{"formula": "YInGa2S6", "sg": "C2/c", "xc": "r²SCAN", "nearest-neighbour Ga–S distance [Å]": 2.25, "nearest-neighbour In–S distance [Å]": 2.54, "nearest-neighbour Y–S distance [Å]": 2.70}
{"formula": "GaPtIrMg", "sg": "F-43m, No. 216", "xc": "r²SCAN", "volume [A^3/atom]": 14}
{"formula": "NiCu3Se4", "sg": "P-43m, No. 215", "xc": "r²SCAN", "formation energy from the elements [eV atom⁻¹]": -0.2}
{"formula": "Y6Sb2PTe3", "sg": "C2/m, No. 12", "xc": "r2SCAN+rVV10", "second-order elastic constant C46 [GPa]": -10.2}